Computed values

Crystal	Space group	Case	Functional	Remark	net spin moment [μB/atom]
Sr₂CuMnO₃Se	P4/nmm, #129	-	DFT (PBEsol)	-	0.50
AuCuFe₂O₄	P6̄m2, #187	(0001) biaxial strain, ε = +1.2%	SCAN+rVV10	-	1.24
C8H12Cl4N4O2V2	P-1	at 2 GPa	r2SCAN+D3(BJ)	-	0.06
BaScCoO₆	P312, #149	cell parameters taken from BaScIrO₆	BLYP	-	0.44
NaMoIn₂F₆	P4/mmm, #123	ordered, space group P4/mmm, 33% unlike pairs	hybrid DFT (HSE06)	-	0.30
NbCo₄Ti₅	P4/mmm, #123	at a pressure of 3 GPa	DFT (PBEsol)	doubtful	0.04
Ti₄CoAu	P4/mmm, #123	-	vdW-DF-cx	-	0.06
ordered Fe₃Ga₀.₅In₀.₅	P4/mmm, #123	-	r2SCAN+SOC	-	1.88
Fe₂Ni₇	P6̄2m, #189	-	DFT (r2SCAN)	-	1.16
BaMnSb	P4/nmm	-	MS2	not the ground state	1.33
Rb₂MnH₄	I4/mmm, #139	-	DFT (r2SCAN)	not the ground state; doubtful: it relaxed to a cell whose proportions differ from the given one's by over 8%	0.71
TiPt₂Al₄	R3̄m, #166	(112̄0) biaxial strain, ε = -0.75%	DFT (r2SCAN)	-	0.13